Simulation summary

DFT-r2SCAN gives VIrCoAl (space group F-43m) a N(E) within ~0.2 eV of E_F of 0.392 states/eV per atom, an average v_F of 1.772 10⁵ m/s, a spin polarisation near the Fermi level of 99.49 % and a maximum atom-resolved spin moment of 1.547 Bohr magnetons.

WC predicts that a (101)-oriented HfPd4Zn5 surface (space group P4/mmm) (9.1 Å film) has a N(E) within ~0.2 eV of E_F of 0.515 states/eV per atom.